With r2SCAN+rVV10, we obtain for Pnma CaTiO3(010) on F-43m AlP(100), fit 2 a work of separation W_sep of 1.96 J/m², a shortest distance across the interface of 1.82 Å and a dipole potential step across the interface of -1.20 eV.
With r2SCAN+rVV10 with HSE06 band edges, we obtain for the LiYF4(112) (scheelite type)/Zr(0001) interface an n-type Schottky barrier height of 3.19 eV.